DFT results

| Formula | Space group | System | Method | Result |
|---|---|---|---|---|
| moschelite (HgI) | I4/mmm | +1.5% uniaxial strain along [100], other dimensions held | r2SCAN+D3(BJ) | E$_{strain}$ 0.337 meV/atom; uniaxial stress (tension positive) 0.220 GPa |
| LaYAl2O6 | R32 | -3% uniaxial strain along [0001] | MACE-MPA-0 (machine-learned potential) | E$_{strain}$ 10.78 meV/atom; uniaxial stress (tension positive) -10.85 GPa |
| hexagonal Lu$_{2}$O$_{3}$ | - | -0.75% biaxial strain in the (0001) plane | PET-OMat-S (machine-learned potential) | E$_{strain}$ 1.438 meV/atom; half-trace of the in-plane stress tensor (compression negative) -2.475 GPa |
| Ga$_{4}$AlN$_{5}$ | I-4m2 | -0.75% biaxial strain in the (100) plane | SevenNet-l3i5 (machine-learned potential) | E$_{strain}$ 1.515 meV/atom; half-trace of the in-plane stress tensor (compression negative) -2.825 GPa |